Simulation summary

formula & functional & remark & rhodium-fluorine distance in the activated complex (bond being broken) [Å] & magnitude of the imaginary frequency at the transition state in the rigid-slab approximation [cm^-1] & net adsorbate charge at the transition state from Bader analysis [e] & ZPE difference between transition state and initial state [eV] \\
\hline
dissociation of adsorbed RhF4 into adsorbed RhF3 and F on the Al/Rh-terminated RhAl(110) surface & rev-vdW-DF2 & further bonds break past the saddle & 3.02 & 80 & -2.70 & -0.04 \\